LiIrBe2 in Fm-3m, (110) surface by learned potential, on a structure that it relaxed and DFT didn't → CO adsorption energy E_ads by machine-learned force field (MLFF-optimised geometry, not re-optimised with DFT) -1.57 eV
α-bismuth oxide by HSE06 → theoretical E_gap 3.56 eV [measured: band gap = 2.8 eV (approximate)]
RbKSn2O3 in R-3m by r2SCAN+rVV10 → net magnetization 0.00 μ_B/atom
HgGaO2 in C2/m by HSE06 → theoretical E_gap 0.17 eV
Ru2TeS3 in R3 by r2SCAN+rVV10 → net magnetization 0.00 μ_B/atom
BiIrO4 in P21/c by r2SCAN (remark: the magnetic order is undecided) → net magnetization 0.00 μ_B/atom
Nd2Sc13Hf15N30 in C2/m, (001) surface by r2SCAN → E_surf 2.51 J m⁻²
Zn15SnS16 in I-43m by r2SCANh → cell volume per atom 20.3 Å^3/atom
Gd2CrO6 in C2/c by r2SCAN → cell volume per atom 13.3 Å^3/atom
Na2(BH4)Cl in I41/a, (100) surface by band alignment in G0W0 (on r2SCAN's bands) → G0W0 ionization potential of the most stable surface 9.20 eV, electron affinity χ of the lowest-energy surface from G_0W_0 -0.39 eV
Li2Mg3BeIn2Te8 in P1 by r2SCAN+rVV10 → net magnetization 0.00 μ_B/atom
RbBa4O4 in I4/m, compare: mixture by LDA → V_0 (LDA) 23.46 Å^3/atom, formation energy in the local density approximation -2.415 eV per atom, largest magnetic moment on any atom from DFT-LDA 0.00 Bohr magnetons